{"formula": "YFO", "sg": "R-3c", "measured": "YFeO3 (orthoferrite, Pnma): saturation magnetisation = 0.0105 T (single crystal)", "xc": "r2SCAN", "highest magnetic moment on any atom [μ_B]": 3.80, "magnetisation μ0M [T]": 0.00, "energy advantage of parallel spin alignment over the best alternative arrangement [meV per magnetic atom]": -307}
{"formula": "MgNi4O8", "sg": "R-3m", "case": "u: 2.0", "xc": "the RPA on the spins' coupling (on r2SCAN+U's orbitals)", "energy of antiparallel relative to parallel spins in the random phase approximation [meV per magnetic atom]": -6}
{"formula": "Sr2MgH6", "sg": "P-3m1", "xc": "r2SCAN", "mass loss as H2 in the first decomposition step [%]": 0.98}
{"formula": "Zr3Mn4Si4", "sg": "Immm", "xc": "r2SCAN", "bulk elastic modulus [GPa]": 124}
{"formula": "Lu6Ni2Sn", "sg": "Immm", "xc": "PBEsol", "crystallographic density Dx [g/cm³]": 10.51, "energy above the lowest-energy combination of other phases [meV/atom]": 16, "D(EF) [per eV per atom]": 0.81}
{"formula": "Sr2IrNbO6 (111)", "sg": "C2/m", "xc": "r2SCAN", "specific surface energy [J m⁻²]": 1.5}
{"formula": "YNiGa", "sg": "Pnma", "xc": "r2SCAN", "magnetic moment per atom [Bohr magnetons per atom]": 0.0}
{"formula": "Sc6TeO12", "sg": "R-3", "xc": "r2SCAN", "ΔHf [eV atom⁻¹]": -3.3}
{"formula": "SrFeTi(PO4)3", "sg": "R3c", "xc": "r2SCAN+U", "magnetic moment per atom [Bohr magnetons per atom]": 0.0}
{"formula": "HfMnAl", "sg": "Imma", "case": "j: 0.65, double counting: fixed, bands: r2scan, kelvin: 600", "xc": "r2SCAN+DMFT at 600 K with J = 0.65 eV and a fixed double counting", "magnetic-ion PDOS normalized to the total DOS at the poorer DMFT gap edge (0 when the gap is absent or determined by a wide band) [%]": 0.00}
{"formula": "Tc3Co", "sg": "P6_3/mmc", "xc": "r2SCAN", "bulk elastic modulus [GPa]": 296}
{"formula": "AlSI", "sg": "P2_1/c", "xc": "HSE06", "computed VBM–CBM gap [eV]": 3.8}